First-principles data

## vapor-phase ligand metathesis of SiCl₄ with SiH(CH₃)₃ giving SiHCl₃ and SiCl(CH₃)₃
CCSD(T)//ωB97X-D3(BJ) results
remark: not checked against measurements
reaction enthalpy at 298 K: -27.6 kJ/mol

## CC(O)O* → CO₂* + C* on Ru(0001)
harmonic transition-state theory on RPBE//rev-vdW-DF2 results
log10 of the forward rate constant in s⁻¹ (200 °C): 8.4
log10 of the forward rate constant in s⁻¹ (300 °C): 9.3
log10 of the forward rate constant in s⁻¹ (400 °C): 9.9
log10 of the backward rate constant in s⁻¹ (300 °C, per site at unit coverages): 8.7

## substitutional S on the Se site in freestanding GaSe monolayer
r2SCAN+rVV10 results
remark: a lower bound, as the guest's own compounds aren't counted; not checked against measurements
formation energy when neutral (Ga-rich, with S from α-S): -1.44 eV
formation energy when neutral (Se-rich, with S from α-S): -0.18 eV

## the aqueous cleavage of the Si-N bond of Si(OH)3-NH2 (a cluster model of silicon nitride) by OH⁻, 1 further explicit water, etchant at 1 mol/L, associative path
ωB97M-V/C-PCM//B3LYP-D4 results
remark: this method missed its lab check; in ωB97M-V/SMD it lies below a neighboring minimum, so is no barrier from that side; with so few waters the separated reactants lie too high, so the etchant seems too reactive
Gibbs energy of the third transition state relative to the separated reactants (H transfer, 25 °C): -12.7 kJ/mol
Gibbs energy of the fourth transition state relative to the separated reactants (Si-N breaks, 25 °C): -15.0 kJ/mol

## Be–Ar pair (neutral atoms, isolated), lowest-energy state found, zero impact parameter, as a function of c.m. collision energy
scalar-relativistic CCSD(T) results
remark: not checked against measurements
distance of closest approach (at 1000 eV): 0.2717 Å
distance of closest approach (at 3000 eV): 0.1474 Å

## otherwise Br-terminated Si(001)-(2×1), reaction B2H6(g) → BH3* + BH3(g) (dissociative adsorption) at the two atoms of one dimer (bare Si and bare Si), lateral cell area of 2.36 nm²
RPBE//r2SCAN+rVV10 results
remark: r2SCAN+rVV10 missed its lab check on barriers; the saddle covers only part of the step
activation barrier (from the adsorbed state): 0.23 eV
transition-state energy (relative to the separated reactants): 0.41 eV
overall barrier (largest rise from any state to a later one, desorption included): 0.41 eV

## cyclo[CH₂CH₂CH₂CH₂CH]* on Si-terminated CoSi₂(111)
rev-vdW-DF2 results
shortest bond from adsorbate C to surface Si: 1.93 Å
longest C-C bond length within the adsorbate: 1.56 Å

## a-In–Ga–Zn–O with cation ratio In:Ga:Zn = 1:1:2, Ga atom (bonded to 4 O; 3.23 Å from the defect) at interstitial H (charge +1; as a hydroxyl; nearest metals In at 2.5 Å, Zn at 2.5 Å, In at 2.7 Å, In at 2.7 Å and Zn at 2.7 Å)
r²SCAN results
remark: such values missed their lab check; a learned potential made the glass
quadrupole coupling C_Q of ⁷¹Ga: 9.8 MHz
field-gradient asymmetry η: 0.81

## GeSi (#216), struck Ge lattice atom, one simulation of a primary knock-on atom with 4 bonds to silicon, 0 K cell of 144 atoms, launched with 17.2 eV roughly 3° off [100] and 52° from head-on toward a bonded neighbor, launch line passing 1.8 Å from the silicon atom 4.2 Å ahead
HSE06 on r2SCAN geometries results
remark: not checked against measurements
potential energy over the perfect crystal's (at the trajectory's highest frame): 15.17 eV

## the aqueous conversion of [MnF5]²⁻ (square pyramidal, quintet) to [MnF5(H2O)]²⁻ (octahedral, quintet), balanced by liquid water
r2SCAN-D4/SMD//B3LYP-D4 with no outer waters results
remark: not checked against measurements
standard Gibbs energy change at 25 °C: 7.8 kJ/mol

## hydroxylated MgO(111), with 13.1 bridging OH per nm², band of the Hf-O stretch of O bonded to Hf and three Mg (mixed with the skeletal bend at Mg bonded to six O; bend of OH bonded to three Mg; one mode per cell) at the reacting site after the step O-H* + HfCl4 → O-HfCl3* + HCl, 0.9 nm² cell
r2SCAN+rVV10 results
remark: not checked against measurements; the product may have lower forms
infrared intensity (per cell, field normal to the surface): 42 km/mol

## Cu_3/m-HfO₂(-111) (clean surface), no chemical reaction with the support
PBEsol results
remark: the same calculation in r2SCAN+rVV10 missed its lab check; the heaped form may be barely stable, or a saddle
energy of the heaped or upright form less the flat-lying form: 0.38 eV

## gas-phase dissociative ionization e⁻ + SiF3(OtBu) → SiF2(OtBu)⁺ + F + 2 e⁻
ωB97M-V//ωB97X-D3(BJ) results
remark: not checked against measurements
thermochemical threshold energy at 0 K: 14.40 eV

## one Fe atom on free-standing pristine monolayer 1T-SnS2
r2SCAN+rVV10 results
remark: this method missed its lab check
binding energy (at its deepest site, against the free atom, positive if bound): 3.66 eV
energy relative to the free atom (at the transition state for passing through): -1.50 eV
energy relative to bulk Fe (at its deepest site): 1.23 eV
energy relative to bulk Fe (at the transition state for passing through): 3.38 eV

## hydroxylated monoclinic ZrO₂(-111) surface (4.5 bridging OH/nm²), Si atom (bonded to 3 C and Cl) of intact adsorbed SiMe3Cl, surface coverage 0.75 nm⁻²
r2SCAN on r2SCAN+rVV10 geometries results
remark: at best metastable, as a reacted form is lower
Bader charge of Si (ground state): 2.80 e
Bader charge of Si (with the core hole, counting its charge): 1.91 e
adsorbate's gain of Bader electrons with the core hole (which overstates the charge transfer): 0.09

## amorphous oxide of In and Ga in the atomic ratio 3:1, Ga atom (bonded to 4 O; 3.18 Å from the defect) at interstitial H (charge -1; as H on metal; nearest metals In at 1.9 Å, In at 2.0 Å, Ga at 2.8 Å, Ga at 3.2 Å and In at 3.4 Å)
r²SCAN results
remark: not checked against measurements; a learned potential made the glass; usually not the lowest form at this charge; without the cell's charged background, about 0.2 eV higher per unit of positive charge; with the core hole its sign may differ
initial-state Ga 1s binding-energy shift (relative to its element's mean in the defect-free film): 0.03 eV
initial-state Ga 1s binding-energy shift (relative to the same atom without the defect): -0.04 eV